DFT results

- elementary step N2H4* → NH2NH* + H* on CH2CHCH2-covered Rh(211) with 2.8 preadsorbed CH2CHCH2 per nm², lateral cell area: 1.07 nm²: optB88-vdW//rev-vdW-DF2 (remark: the same calculation in rev-vdW-DF2 missed its lab check on clean surfaces' barriers; any barrier to entering the layer is left out) E_TS relative to the gas-phase reactant -0.53 eV